First-principles data

Crystal; Space group; Case; Theory; Remark; Defect formation energy [eV]
BiCu4Au8; C2/m; neutral gold vacancy defect (site 1 of 4), 26-atom host supercell, chemical potentials taken from the elemental phases; SG4; doubtful: it includes the strain energy of another functional's geometry; 1.02
AlGa2Rh4Y; R-3m; neutral rhodium vacancy defect (11-fold site), 32-atom host supercell, chemical potentials taken from the elemental phases; PET-OMat-S (machine-learned potential); -; 1.02
GaZnSr; Imm2; neutral argon interstitial, 24-atom host supercell, chemical potentials taken from the elemental phases; MACE-MPA-0 (machine-learned potential); -; 0.17
Li3TaO4; P2/c; neutral Li vacancy (site 1 of 6), 48-atom cell, from the pure elements; MACE-MPA-0 (machine-learned potential); -; 3.10
SnCuPd2; P4/mmm; neutral copper-on-tin antisite, 32-atom host supercell, chemical potentials taken from the elemental phases; r²SCAN+rVV10; -; 0.59
Fr3As; P63/mmc; neutral interstitial arsenic, As-rich limit, 24-atom supercell; PET-MAD-S 1.6 (machine-learned potential); -; -0.98
Sc3InAl4N8; Pm; neutral N vacancy (site 2 of 8), 48-atom cell, from the pure elements; SevenNet-0 (machine-learned potential); -; 4.05
Cu2GeTe3; Fdd2; neutral Te vacancy (site 3 of 3), 24-atom cell, from the pure elements; r²SCAN+SOC; doubtful: it includes the strain energy of another functional's geometry; 1.46
Al6Y; P4/nbm; neutral oxygen interstitial, Al-rich limit, 28-atom supercell; SevenNet-0 (machine-learned potential); -; -3.44
Al2Te2ClI; Cm; neutral Cl vacancy, 36-atom cell, from the pure elements; DFT-LDA; doubtful: it includes the strain energy of another functional's geometry; 3.52
In3Al3P2As4; C222; neutral Al-on-In antisite (next to 2 As and 2 P), 24-atom cell, from the pure elements; PBEsol+D3; doubtful: it includes the strain energy of another functional's geometry; -0.45
InZnAg; P3m1; neutral indium-on-zinc antisite, 27-atom host supercell, chemical potentials taken from the elemental phases; SevenNet-l3i5 (machine-learned potential); -; -0.03
KGeO6I; P312; neutral oxygen vacancy defect, 27-atom host supercell, chemical potentials taken from the elemental phases; hybrid DFT (HSE06); -; 1.49
Au5SiSb; P4/mmm; neutral interstitial silicon, 28-atom host supercell, chemical potentials taken from the elemental phases; DFT-LDA; doubtful: it includes the strain energy of another functional's geometry; 1.48
Cr3MoV4; Pmmm; neutral chromium-on-molybdenum antisite, 32-atom host supercell, chemical potentials taken from the elemental phases; revTPSS; doubtful: it includes the strain energy of another functional's geometry; 0.09
Ge6SiC; R3m; neutral Si vacancy, 32-atom cell, from the pure elements; SOGGA11; doubtful: it includes the strain energy of another functional's geometry; 3.16